According to GGA-PBEsol, Ba2PbSnO6 (P4/mmm) (-2.25% (001) biaxial strain, out-of-plane dimension fixed) has a DOS within ~0.2 eV of EF of 0.019 states/eV per atom, an energy relative to the unstrained structure of 17.14 meV per atom and a mean in-plane stress (negative in compression) of -8.384 GPa.
At the GGA-PBE level, Co2PdNiGe4 (Pm) ((001) in-plane biaxial strain of +0.75%) shows a DOS within ~0.2 eV of EF of 0.443 states/eV per atom, an energy relative to the unstrained structure of 0.988 meV per atom and a mean in-plane stress (negative in compression) of 1.556 GPa.